Q: What does r2SCAN meta-GGA give for an O atom (bonded to 1 In, 2 Ga and 1 Zn; 3.27 Å from the defect) at interstitial H (charge -1; as a hydroxyl; nearest metals Zn at 2.2 Å, In at 2.4 Å, In at 2.6 Å, In at 2.8 Å and Ga at 3.3 Å) in a-InGaZnO (In:Ga:Zn = 2:3:1) (remark: not checked against measurements; a learned potential made the glass; metals trap two of the electrons, and in HSE06 such forms are almost never as stable as charge +1; without the cell's charged background, about 0.2 eV higher per unit of positive charge; with the core hole its sign may differ)?
A: The initial-state O 1s binding energy relative to the average for oxygen in the defect-free film is 0.06 eV and the initial-state O 1s core-level shift (CLS) from the same atom's binding energy in the pristine structure is 0.10 eV.

Task: estimate the r2SCAN meta-GGA result for an O atom (bonded to 4 In; 3.88 Å from the defect) at interstitial H (charge +1; as a hydroxyl; nearest metals Ga at 2.3 Å, In at 2.4 Å, Ga at 2.6 Å, In at 3.0 Å and In at 3.4 Å) in amorphous In-Ga mixed oxide with a molar In-to-Ga ratio of 2:1 (remark: not checked against measurements; a learned potential made the glass; without the cell's charged background, about 0.2 eV higher per unit of positive charge; with the core hole its sign may differ).
Answer: initial-state O 1s binding energy relative to the average for oxygen in the defect-free film -0.28 eV and initial-state O 1s core-level shift (CLS) from the same atom's binding energy in the pristine structure 0.06 eV

Q: What does r2SCAN meta-GGA give for an O atom (bonded to 3 Ga and 1 Zn; to 3 Ga without the defect; 3.24 Å from the defect) at interstitial H (charge -1; as a hydroxyl; nearest metals Zn at 2.5 Å, Ga at 2.5 Å, Ga at 2.6 Å, Ga at 2.6 Å and Ga at 2.8 Å) in amorphous Ga-Zn mixed oxide with a molar Ga-to-Zn ratio of 5:1 (remark: not checked against measurements; a learned potential made the glass; metals trap two of the electrons; without the cell's charged background, about 0.2 eV higher per unit of positive charge; with the core hole its sign may differ)?
A: The initial-state O 1s binding energy relative to the average for oxygen in the defect-free film is 0.30 eV and the initial-state O 1s core-level shift (CLS) from the same atom's binding energy in the pristine structure is 0.43 eV.

Q: What does r2SCAN meta-GGA give for an O atom (bonded to 1 Ga and 3 Zn; 3.79 Å from the defect) at an O vacancy (charge 0; the missing O was bonded to 1 Ga and 3 Zn; nearest metals Zn at 1.4 Å, Zn at 1.8 Å, Zn at 1.8 Å, Ga at 3.2 Å and Zn at 3.2 Å) in amorphous Ga-Zn mixed oxide with a molar Ga-to-Zn ratio of 1:2 (remark: not checked against measurements; a learned potential made the glass; includes a lasting rearrangement of the glass; with the core hole its sign may differ)?
A: The initial-state O 1s binding energy relative to the average for oxygen in the defect-free film is -0.02 eV and the initial-state O 1s core-level shift (CLS) from the same atom's binding energy in the pristine structure is -0.16 eV.

Q: What does r2SCAN meta-GGA give for an O atom (bonded to 1 In, 1 Ga and 2 Zn; 2.78 Å from the defect) at an O vacancy with one H 2.4 Å away (charge -1; as H on metal; the missing O was bonded to 3 Ga; the metals nearest to the vacant site are Ga at 1.4 Å, Zn at 2.0 Å, Ga at 2.3 Å, Zn at 3.0 Å and Ga at 3.2 Å) in a-InGaZnO (In:Ga:Zn = 1:2:1) (remark: not checked against measurements; a learned potential made the glass; metals trap two of the electrons, and in HSE06 such forms are almost never as stable as charge +1; without the cell's charged background, about 0.2 eV higher per unit of positive charge; with the core hole its sign may differ)?
A: The initial-state O 1s binding energy relative to the average for oxygen in the defect-free film is 0.29 eV and the initial-state O 1s core-level shift (CLS) from the same atom's binding energy in the pristine structure is 0.17 eV.

Q: What does r2SCAN meta-GGA give for an O atom (bonded to 1 In and 3 Zn; 2.69 Å from the defect) at interstitial H (charge -1; as a hydroxyl; nearest metals Zn at 2.4 Å, Zn at 2.4 Å, Zn at 2.4 Å, Zn at 2.4 Å and In at 2.5 Å) in amorphous In-Zn mixed oxide with a molar In-to-Zn ratio of 1:2 (remark: not checked against measurements; a learned potential made the glass; it may ionize in a larger cell; metals trap two of the electrons, and in HSE06 such forms are almost never as stable as charge +1; without the cell's charged background, about 0.2 eV higher per unit of positive charge; with the core hole its sign may differ)?
A: The initial-state O 1s binding energy relative to the average for oxygen in the defect-free film is 0.01 eV and the initial-state O 1s core-level shift (CLS) from the same atom's binding energy in the pristine structure is -0.16 eV.

Q: What does r2SCAN meta-GGA give for an O atom (bonded to 2 In and 1 Ga; 3.20 Å from the defect) at interstitial H (charge +1; as a hydroxyl; nearest metals Ga at 2.5 Å, In at 2.9 Å, In at 2.9 Å, Ga at 3.0 Å and Ga at 3.2 Å) in amorphous In-Ga mixed oxide with a molar In-to-Ga ratio of 1:2 (remark: not checked against measurements; a learned potential made the glass; the structure isn't a minimum in HSE06; without the cell's charged background, about 0.2 eV higher per unit of positive charge; with the core hole its sign may differ)?
A: The initial-state O 1s binding energy relative to the average for oxygen in the defect-free film is -0.09 eV and the initial-state O 1s core-level shift (CLS) from the same atom's binding energy in the pristine structure is -0.04 eV.

Task: estimate the r2SCAN meta-GGA result for an O atom (bonded to 1 In and 3 Ga; 2.56 Å from the defect) at an O vacancy holding one H (charge -1; as H on metal; the missing O was bonded to 1 In and 2 Ga; nearest metals Ga at 1.6 Å, Ga at 1.6 Å, In at 2.3 Å, In at 3.4 Å and Ga at 3.6 Å) in amorphous In-Ga mixed oxide with a molar In-to-Ga ratio of 1:1 (remark: not checked against measurements; a learned potential made the glass; metals trap two of the electrons, and in HSE06 such forms are almost never as stable as charge +1; without the cell's charged background, about 0.2 eV higher per unit of positive charge; with the core hole its sign may differ).
Answer: initial-state O 1s binding energy relative to the average for oxygen in the defect-free film 0.20 eV and initial-state O 1s core-level shift (CLS) from the same atom's binding energy in the pristine structure -0.07 eV